Calculated properties

OH-terminated α-cristobalite SiO2(101) bearing 4.9 single Si–OH groups per square nanometer, C atom (in a molecule with no bond to the surface; bonded to 3 H and O; one of 3 alike) of intact adsorbed PO(OMe)3, coverage 0.61 per nm² by r2SCAN on r2SCAN+rVV10 geometries => net Bader charge of the carbon atom in the ground state 0.44 e, atoms-in-molecules (AIM) charge on C with the core vacancy present and its charge counted -0.57 e, screening electrons gained by the adsorbate with the core hole (Bader count, which overstates charge transfer) 0.05, CLS_max − CLS_min for C 1s over like atoms (initial state) 0.29 eV
hexagonal titanium silicon carbide (P6_3/mmc, #194), platinum diffusion by exchange with a vacancy, on Si's site, paired with a vacancy of Si by RPBE on r2SCAN geometries (remark: the same calculation in r2SCAN missed its lab check) => Ea for diffusion at constant cv 0.63 eV
molybdenum cluster (n = 2) on a bare NiAl(110) substrate, lowest form found, unreacted with the surface by RPBE (remark: the same calculation in r2SCAN+rVV10 missed its lab check) => −E_form per atom of the adsorbed cluster, relative to isolated adatoms (positive = stable) 1.06 eV, energy cost of splitting off one atom as an isolated adatom 2.11 eV
amorphous In-Ga-Zn oxide (In:Ga:Zn = 10:1:1), O atom (bonded to 3 In at 2.05 to 2.16 Å), defect-free, quenched sample 5 by HSE06 on r2SCAN geometries (remark: such values missed their lab check; a learned potential made the glass) => ¹⁷O quadrupole coupling constant (C_Q) 5.04 MHz